First-principles data

At the TASK level, an O vacancy near the interface of amorphous SiO2 on amorphous InGaZnO4 (model 2) (1.7 Å into the amorphous SiO2 from interface 1, at a site bonded to 2 Si) (remark: one site in one model; a metastable level in HSE06; a nearby site is lower; a lower state of another sort isn't counted; includes a wider rearrangement of the stack; not converged with the cell's size; the same calculation in HSE06 missed its lab check) shows a +2/+1 trap level above the valence band edge of amorphous InGaZnO4 of 1.88 eV and a +1/0 trap level above the valence band edge of amorphous InGaZnO4 of 0.72 eV.